{"compound": "NpCl3", "space_group": "P6_3/m", "system": "+1.5% uniaxial strain along [0001], other dimensions held", "method": "AM05+U", "magnetic moment [μB/atom]": 1.00}
{"compound": "CuGa4AlTe8", "space_group": "P-42m", "system": "-3% uniaxial strain along [001]", "method": "DFT-PBEsol", "median energy of the optical transitions [eV]": 3.021, "energy relative to the unstrained cell [meV/atom]": 3.047, "uniaxial stress, positive in tension [GPa]": -1.066}